First-principles data

InGaZnO4 in the amorphous state, reaction In-O + H2O → In-OH + H-O of one molecule with one In-O bond, typical-bond average, N = 3 | PBE0-D3(BJ) on r2SCAN+rVV10 geometries (remark: barely checked against measurements; a learned potential made the glass; probably about 0.2 eV too low, to judge by coupled cluster on molecules; the search is unsure in glasses with a metal; at some sites the attacked bond doesn't fully break; a higher saddle may lie on the way; at some sites a higher saddle may lie on the way) | ΔE‡ (relative to the separated gas molecule and glass) 1.31 eV
hydrolysis of the Si–N bond in the SiCN cluster model Si(OH)3-N(CH3)2 by H2O in aqueous solution, associative pathway in pure water, 3 extra explicit H2O | PBE0-D3(BJ)/SMD//B3LYP-D4 (remark: this method missed its lab check; ωB97M-V's Si-N barriers are far below those from measured etch rates) | ΔG‡(25 °C, largest rise from reactants or any earlier minimum) 51.9 kJ/mol | log10 of the Eyring rate constant per bond (s⁻¹) in pure water at 25 °C 3.7